1. Ca2 Ir1 O6 Sr1 (space group P2_1/c, monoclinic): r2SCAN ΔE to next VB (same spin) 0.00 eV
2. F6 Mn1 V1 (space group P-1, triclinic): r2SCAN+U magnitude of the V quadrupole coupling constant 13.5 MHz, highest nuclear quadrupole resonance frequency of vanadium 2.88 MHz
3. La1 Mg1 Pd1 (space group Pnma, orthorhombic): r2SCAN volume per atom 23.9 A^3/atom
4. B1 Cl4 Fr1 (space group Pmn2_1, orthorhombic): r2SCAN+rVV10 number of electrons in occupied 2p states per B atom 2.1, number of electrons in occupied 3p states per Cl atom 5.3, occupied Cl 3p band center relative to the valence band maximum -1.52 eV
5. Sc2GeSi (space group P21/m): r2SCAN shear modulus 71.2 GPa, Young's modulus 173 GPa, Poisson's coefficient ν 0.22, density 4.27 g cm⁻³, B 102 GPa, universal elastic anisotropy index 0.63
6. Ag1 Ga4 La5 (space group P4/mmm, tetragonal): r2SCAN colour parameter L* 83, color coordinate a* -2, b* (CIELAB color) 1, CIELAB chroma 2
7. Rb5NpO6 (space group C2/m): r2SCAN shifted to the HSE06 gap+SOC refractive index at 589 nm in a direction 6° from the a axis 1.83, refractive index along the b axis at 589 nm 1.83, refractive index (589 nm, nearly ⊥ ab plane) 1.84
8. C8H20AuF6N4P (space group C2/m): r2SCAN+SOC spin-orbit-induced spin splitting in the valence band 0.00 meV, valence-band spin-splitting strength α_v 0.00 eV Å, spin-splitting energy ΔE (CB) 0.00 meV, linear spin-splitting coefficient of the conduction band 0.00 eV Å
9. Ca2 Pt2 Sn3 (space group C2/m, monoclinic): r2SCAN ε_1 at 633 nm -5.7, imaginary part of the relative permittivity at 633 nm 16
10. C8H14O5 (space group P2_1, monoclinic): r2SCAN+rVV10 distance to the convex hull 249 meV atom⁻¹, energy of cohesion 4.41 eV/atom, density 1.53 g cm⁻³
11. monoclinic CuF2 (space group P21/c): r2SCAN band gap pressure coefficient -35.4 meV/GPa, computed band gap volume deformation potential 2.85 eV, computed direct-gap volume deformation potential a_V 2.50 eV, volume dependence of the magnetic moment, ∂ln m/∂ln V 0.06, B 80.6 GPa
12. Ag2 Ir1 O6 Sr2 (space group C2/m, monoclinic): r2SCAN V_zz(Ag) -22.0 ×10²¹ V/m², Ag-site field-gradient asymmetry parameter 0.15, V_zz(Sr) 7.13 ×10²¹ V/m², Sr-site field-gradient asymmetry parameter 0.10, magnitude of the Sr quadrupole coupling constant 52.6 MHz, highest nuclear quadrupole resonance frequency of strontium 8.75 MHz